Task: estimate the MACE-MPA-0+D3(BJ) (machine-learned potential) result for Ga1 In1 S2 [No. 160].
Answer: shear modulus (Hill average) 23.20 GPa, Young's modulus (Hill average) 57.24 GPa, elastic constant C11 82.83 GPa, elastic constant C12 28.06 GPa, elastic constant C13 7.88 GPa and elastic constant C33 73.17 GPa

Task: estimate the DFT-PBEsol result for Ga4 N1 Sb3 [No. 215] (remark: without LO-TO splitting).
Answer: top optical phonon 410 cm⁻¹

Q: What does PBEsol+U give for O5 Ta1 V1 [No. 26]?
A: The computed smallest direct gap is 2.022 eV.

Q: What does DFT (LDA) give for AuSbW2O8 [P2]?
A: The computed smallest direct gap is 1.349 eV.

Q: What does CHGNet 0.3.0 (machine-learned potential) give for C1 Fe1 Mn2 Sn1 [No. 123] (+1.5% uniaxial strain along [100])?
A: The energy relative to the unstrained cell is 1.041 meV/atom and the uniaxial stress, positive in tension is 1.672 GPa.

Q: What does MACE-MPA-0 (machine-learned potential) give for Ag2 Y1 [No. 191]?
A: The elastic constant C44 is 17.94 GPa, the Poisson's ratio (Hill average) is 0.360, the longitudinal speed of sound in a polycrystal is 3.251 km/s, the transverse speed of sound in a polycrystal is 1.522 km/s and the elastic Debye temperature is 180.7 K.

Task: estimate the PBE+U result for Fe1 N1 O4 [No. 63].
Answer: net moment 0.00 μB per atom

Task: estimate the DFT-HSE06 result for Cd1 Hg1 S2 [No. 115] (-2.25% biaxial strain in the (001) plane).
Answer: computed band gap 0.89 eV

Q: What does vdW-DF-cx give for Bi2 Ge1 Sb2 Te7 [No. 156] (remark: doubtful: the gap is so narrow that the bands may be inverted)?
A: The mean electron mass is 0.12 electron masses.

Q: What does PET-MAD-S 1.6 (machine-learned potential) give for N2 Nb1 Ta1 [No. 156]?
A: The shear modulus (Hill average) is 62.99 GPa, the Young's modulus (Hill average) is 173.7 GPa, the elastic constant C11 is 287.7 GPa, the elastic constant C12 is 192.0 GPa, the elastic constant C13 is 166.1 GPa and the elastic constant C33 is 616.7 GPa.

Task: estimate the DFT (LDA) result for PbSiP2 [P3m1].
Answer: volume 25.2 Å³ per atom

Task: estimate the PET-MAD-S 1.6+D3(BJ) (machine-learned potential) result for SnGeO4 [Pnc2] (-1.5% biaxial strain in the (001) plane).
Answer: volume 10.3 Å³ per atom

Task: estimate the DFT (LDA) result for As2 Ga3 N3 Sb2 [No. 160].
Answer: volume 16.3 Å³ per atom

Q: What does DFT-PBEsol give for C1 N3 Zr4 [No. 221] (-1.5% biaxial strain in the (001) plane)?
A: The density is 7.404 g/cm³, the mean distance to the nearest neighbour is 2.257 Å, the shortest distance from N to its first shell of neighbours is 2.257 Å, the longest distance from N to its first shell of neighbours is 2.305 Å and the strain normal to the (001) plane is 0.560 %.

Q: What does DFT-PBEsol give for low cristobalite (silica) (-1.2% uniaxial strain along [100])?
A: The static permittivity is 4.0.
In experiments on unstrained SiO2 (cristobalite, P41212), the static permittivity is 3.81 (ceramic, microwave frequency).

Q: What does DFT-PBEsol give for rock-salt SnSe [Fm-3m] (+0.8% biaxial strain in the (001) plane) (remark: without LO-TO splitting)?
A: The top optical phonon is 37 cm⁻¹.